Calculated properties

formula; space group; case; functional; energy relative to the unstrained cell [meV/atom]; mean in-plane stress, positive in tension [GPa]
InN; F-43m; +1.6% biaxial strain in the (001) plane; PET-OMat-S+D3(BJ) (machine-learned potential); 3.423; 2.171